ordered SnGe1.5Si0.5N4 in Cm, uniaxial strain ε = +1.2% along [001]; PW91; m_e*: 0.16 m_e
InAlO3 in R32, +1.6% biaxial strain in the (11-20) plane, other dimensions held; DFT (PBEsol); m_e*: 0.25 m_e
SnWO5 in Pmc2_1; DFT (r2SCAN); m_e*: 0.57 m_e
HgSO4 in F-43m; DFT (r2SCAN); m_e*: 0.48 m_e
SnZn2O3 in P3m1; DFT (r2SCAN) (remark: doubtful: the gap is so narrow that the bands may be inverted); m_e*: 0.55 m_e
ordered Sn0.5Ge0.5O2 in C2/m, using the SnSiO4 cell parameters; DFT (PBEsol); m_e*: 0.45 m_e
InScF6 in P-3m1, on the lattice of YScF6; DFT (PBE); m_e*: 0.59 m_e
Sr3WO6 in R-3; DFT (r2SCAN); m_e*: 1.36 m_e
ordered Mg0.25Zn0.75S in Pmm2, ε_biax = +3% in the (001) plane; DFT (LDA); m_e*: 0.18 m_e
Ni2Ti2N3F3 in R3, ε_biax = +2% in the (0001) plane; DFT (PBE) (remark: doubtful); m_e*: 1.49 m_e
MgCdSn2O6 in Pmn21; DFT (PBEsol); m_e*: 0.21 m_e
ordered Zr0.8Hf0.2O2 in Immm, under 3 GPa; DFT (r2SCAN); m_e*: 0.88 m_e
KAgTe in P4/nmm; DFT (PBE); m_e*: 0.14 m_e
Ba2ZrPbO6 in Fm-3m, +1.5% (111) biaxial strain, out-of-plane dimension fixed; DFT (PBEsol); m_e*: 0.36 m_e
SnGe2HfO8 in Cmm2; DFT (PBEsol); m_e*: 0.27 m_e
Sc2InAlN4 in I-4m2; mBJ; m_e*: 0.57 m_e
Pb2ZrTiO6 in Pmm2, +1% biaxial strain in the (001) plane, other dimensions held; SCAN (remark: doubtful); m_e*: 0.51 m_e
Ga4TeSe2S in P3m1, P3m1 order with 25% unlike pairs; DFT (LDA); m_e*: 0.09 m_e
ordered AlP0.2As0.8 in I-4m2, using the Ga5PAs4 cell parameters; DFT (PBE) (remark: doubtful); m_e*: 0.34 m_e
O3-NaCoO2 in R-3m; revPBE; m_e*: 1.19 m_e
BaAg2ZrTe4 in Cmm2, uniaxial strain ε = -0.5% along [010]; AM05; m_e*: 0.51 m_e
columbite TiO2, ε_biax = +1.5% in the (010) plane; mBJ (remark: doubtful); m_e*: 2.54 m_e; vs observed: unstrained TiO2 (anatase, I41/amd): electron mass 1 m_e (single crystal)
BaCaTi2O6 in P4/mmm, at 12 GPa; GLLB-SC; m_e*: 0.70 m_e
PbTi2GeO6 in P4mm; WC (remark: doubtful); m_e*: 1.07 m_e